First-principles data

Task: estimate the TASK result for B on C's site with added H near the interface of SiO2 on the polar faces of 4H-SiC (6.4 Å into the 4H-SiC from interface 1, the Si face, (0001), of 4H-SiC against SiO2) (remark: one site in one model; a metastable level in HSE06; the passivant doesn't stay bonded at the defect; the same calculation in HSE06 missed its lab check).
Answer: defect level (-1/-2) above E_V of 4H-SiC 1.75 eV